Calculated properties

Calculations on Mo5Cr (Cmmm, orthorhombic) with r2SCAN yield an average volume per atom of 15.1 Å^3/atom.
Calculations on Er4NiGa12 (Im-3m) with r2SCAN yield an average volume per atom of 17.8 Å^3/atom.
With r2SCAN, we obtain for Ba12Ag5In (Immm, orthorhombic) an average volume per atom of 43.8 Å^3/atom.
With r²SCAN+rVV10, we obtain for Th6As2P3S (C2/m, monoclinic) an average volume per atom of 25.4 Å^3/atom.
Calculations on SrMn2AsP (I4mm) with r2SCAN yield an average volume per atom of 20.8 Å^3/atom.
Calculations on NaTl(BH4)2 (R-3m, rhombohedral) with r2SCAN yield an average volume per atom of 10.8 Å^3/atom.
With r2SCAN, we obtain for LiCdPdF6 (P42nm, tetragonal) an average volume per atom of 12.8 Å^3/atom.
Calculations on SrAu4Sn12 (Im-3, cubic) with r2SCAN yield an average volume per atom of 26.4 Å^3/atom.